Simulation summary

r2SCAN+rVV10 run on bare Cu(100) following sulfur adsorption, 3.9 × 10¹⁴ cm⁻² S added, 1.01 nm² cell (remark: from a provisional projection) finished: mean ICOHP of the intact back bonds to Cu before the modification (surface Cu bonded to 1 S of the added atoms) = -0.91 eV, mean ICOHP of the intact back bonds to Cu after the modification (surface Cu bonded to 1 S of the added atoms) = -0.82 eV